harmonic transition-state theory on optB88-vdW//rev-vdW-DF2 gives the reaction NiCp(NO)* → Ni(NO)* + (Cp)* on Ni/Si-terminated NiSi(111) precovered with 5.2 Cl per nm² (1.16 nm² cell) (remark: the same calculation in rev-vdW-DF2 missed its lab check on clean surfaces' barriers; the layer rearranges into a higher form than its reference, and a lower one may exist; the saddle has no imaginary mode on a rigid slab; the surface itself rearranges; the search may have missed a lower arrangement of the layer; a lower path may have been missed; DFT didn't follow the whole path; may be too fast, as any rise to the separated fragments isn't counted) a log10 k_fwd (s⁻¹) at 200 °C of -8.4, a log10 k_fwd (s⁻¹) at 300 °C of -4.7 and a log10 k_fwd (s⁻¹) at 400 °C of -2.2. HSE06 gives F on O's site next to W on Hf's site in HfZrO4 (Pc) (polar orthorhombic phase, Hf and Zr in alternate (001) planes, charge -1, spin 1, on the O site with 2 Hf and 1 Zr at a mean 2.11 Å, about C1 symmetry, nucleus: Zr with 7 O at 2.07 to 2.34 Å and 1 W at 2.81 Å, 2.81 Å from the atom with the most spin) (remark: not checked against measurements) a CQ(⁹¹Zr) of 36.6 MHz and an EFG asymmetry parameter η of 0.12. HSE06 predicts that Al on Hf's site next to interstitial Cu in monoclinic HfO2 (P21/c) (charge -1, spin 1/2, about C1 symmetry, nucleus: Hf with 7 O at 2.04 to 2.27 Å, 4.53 Å from the atom with the most spin) (remark: hardly checked against measurements for such a metal; this charge is never the stable one; the orbital term is left out, and may be large; the isotropic part lacks core polarization) has a smallest-magnitude principal value of the ¹⁷⁷Hf hyperfine tensor of 34.2 MHz, a principal component of A(¹⁷⁷Hf) with the second-largest magnitude of 34.9 MHz and a ¹⁷⁷Hf principal hyperfine coupling constant (largest in magnitude) of 37.4 MHz. LAK on r2SCAN geometries predicts that an In atom (bonded to 5 O and 1 H; to 6 O without the defect; 2.27 Å from the defect) at an O vacancy holding one H (charge -1; as H on metal; the missing O was bonded to 3 In and 1 Zn; nearest metals In at 2.0 Å, Zn at 2.4 Å, In at 2.4 Å, In at 2.5 Å and Zn at 2.9 Å) in amorphous 2:1:3 indium-gallium-zinc oxide (remark: such values missed their lab check, which had only other elements; a learned potential made the glass; metals trap two of the electrons, and in HSE06 such forms are almost never as stable as charge +1; includes a lasting rearrangement of the glass) has a ¹¹⁵In quadrupolar coupling constant C_Q of -178 MHz. r2SCAN on HSE06 geometries gives the Y–vacancy complex (YZr–VO) in ZrSiO4 (I41/amd, no. 141) (charge 0, spin 1/2, about Cs symmetry, nucleus: Y with 7 O at 2.17 to 2.37 Å, part of the defect, 3.7 Å from the atom with the most spin) (remark: this charge is never the stable one; the isotropic part lacks core polarization) an isotropic HFCC of ⁸⁹Y of -10.1 MHz and an axial component b of the ⁸⁹Y hyperfine tensor (where A∥ = a + 2b) of -2.56 MHz. rev-vdW-DF2 predicts that the reaction Ru(C6H6)(tmm)* → Ru(tmm)* + C6H6* on Ru(0001) precovered with 7.5 NH per nm² (1.59 nm² cell, tmm: trimethylenemethane) (remark: this method missed its lab check on clean surfaces' barriers; the layer has a lower arrangement that the search missed; the path may rise further; any barrier to entering the layer is left out; only an estimate, as no saddle converged) has a transition-state energy relative to the gas-phase reactant of 0.16 eV. rev-vdW-DF2//r2SCAN+rVV10 gives the reaction O-Ga(NMe2)2* + H2O → O-Ga(NMe2)(OH)* + HNMe2 (co-reactant's ligand exchange; following O-H* + Ga(NMe2)3 → O-Ga(NMe2)2* + HNMe2; the grafted Ga is bonded to one O and one OH of the surface) on hydroxylated rutile SnO2(110) with 4.7 terminal OH and 4.7 bridging OH per nm² (periodic surface cell, 1.29 nm²) (remark: r2SCAN+rVV10 missed its lab check on barriers; a barrierless path may exist; sensitive to the slab's thickness; the path ends above the lowest product, and the step's own rise may be far lower; the reference surface relaxed to a lower form; the starting surface has a lower form; the surface rearranged as it relaxed) an effective energy barrier including the desorption step (largest climb from any state to any later state) of 1.81 eV. B3LYP-D4/C-PCM predicts that the combined attack of HF and H3O⁺ on a Sc(OH)F(H2O)-NHSc(OH)2(H2O) cluster representing ScN with Sc–N bond rupture in aqueous medium (pathway with the new ligand coordinating to the metal first, 3 additional explicit waters, preformed etchant complex at 1 mol/L) (remark: this method missed its lab check; the metal has fewer neighbors than in many solids, so may react far more easily than its film; the metal may hold too few waters; ωB97M-V's barriers on metals are below measured ones; forms with a further bridge, which can be much lower, were left out) has a Gibbs free energy increase at 25 °C between the two points that define the ωB97M-V barrier of 54.7 kJ mol⁻¹. rev-vdW-DF2 gives the reaction IrCp(CO)2* + O* → IrCp(CO)* + CO2* on Ir(111) precovered with 7.4 O per nm² (cell cross-section 1.61 nm^2) (remark: this method missed its lab check on clean surfaces' barriers; the barrier may be far too high, as the path may not begin at the reactant's lowest pose) an activation energy relative to the separately adsorbed reactants of 1.09 eV. HSE06+D3(BJ)//r2SCAN+rVV10 gives the Co6 cluster on a (101)-oriented α-cristobalite SiO2 substrate with a surface density of 4.9 Si-H/nm² (minimum-energy configuration found, non-reacted with the surface) (remark: the same calculation in r2SCAN+rVV10 missed its lab check; rests on an intact structure that is metastable against reacting with the surface; the program warned about an electronic state) a cluster binding energy per atom vs. separated adatoms on the surface (positive = bound) of 1.70 eV, a binding energy per atom relative to free atoms (positive = bound) of 1.77 eV and a dissociation energy into adsorbed 4-atom and 2-atom clusters of 2.43 eV. rev-vdW-DF2//r2SCAN+rVV10 gives O2 adsorbed on fluorinated wurtzite ZnO(0001), with 5.6 bridging F per nm² (adsorbed as the whole molecule, 0.92 per square nanometre) (remark: not checked against measurements; the slab has an unscreened polarization field) an adsorption energy, negative when adsorption is favourable of -0.16 eV. optB88-vdW//rev-vdW-DF2 predicts that I loss from SiH2I2* to give SiH2I* and I* on the Si-terminated (10-12) facet of NbSi2 already carrying 9.1 Cl adatoms per nm² (cell cross-section 1.53 nm^2) (remark: the same calculation in rev-vdW-DF2 missed its lab check on clean surfaces' barriers; the layer has a lower arrangement that the search missed; the surface itself rearranges; counts from the reactant's rearranged layer; the top may be too high, as its layer is in a higher form than the reactant's; the search may have missed a lower arrangement of the layer; may include a further rebuilding of the surface) has a transition-state energy relative to the gas-phase reactant of 2.28 eV. r2SCAN+rVV10 gives V_O near the SiO2/relaxed Si0.25Ge0.75(001) interface (5.4 Å into the amorphous SiO2 from interface 1, total charge 0, reaction: Si-Si + H2 → Si-H + H-Si) (remark: one path at one site in one model; may include a change elsewhere in the stack; not checked against measurements) a forward activation energy of 2.14 eV, an activation energy for the reverse reaction, Ea,r of 3.18 eV and an energy difference between final and initial states, E_f − Ei of -1.04 eV. HSE06 predicts that In at the Zr position (InZr) in baddeleyite (ZrO2) (charge +1, spin 1, about C1 symmetry, nucleus: O with 3 Zr at 2.04 to 2.22 Å, 2.84 Å from the atom with the most spin) (remark: a lower, rearranged state exists) has a smallest-magnitude principal value of the ¹⁷O hyperfine tensor of -0.04 MHz, an intermediate-magnitude principal value of the ¹⁷O hyperfine tensor of 0.14 MHz, an oxygen-17 hyperfine interaction tensor eigenvalue farthest from zero of -8.71 MHz and a core spin-polarisation contribution to A_iso(¹⁷O) of 2.40 MHz. r2SCAN on HSE06 geometries predicts that C on N's site next to O on N's site in wurtzite AlN (P63mc) (charge -1, spin 1/2, about Cs symmetry, nucleus: N with 4 Al at 1.86 to 1.91 Å, 1.9 Å from the atom with the most spin, mean of 2 alike) (remark: this charge is never the stable one; in a test radical the isotropic part was over 25% off the all-electron value) has an isotropic hyperfine parameter A_iso of ¹⁴N of 29.6 MHz and a ¹⁴N dipolar HFCC A_dip (A∥ = A_iso + 2A_dip) of 1.85 MHz. r2SCAN+rVV10 predicts that one Ar atom in amorphous TiSi2O6 (at one cell's bottleneck, in a ring of 3 Ti, 4 Si and 7 O atoms, centred 2.19 Å from the nearest atom of the undisturbed glass, closest contact Ar to O 2.59 Å) (remark: a learned potential made the glass) has a hopping distance for the barrier crossing of 6.6 Å, a largest shift in position of a glass atom from before to after the hop of 0.8 Å, a single-jump Ea from the less stable side (coarser settings) of 1.09 eV and an energy barrier for that single jump from its lower-energy side at coarser settings of 1.23 eV.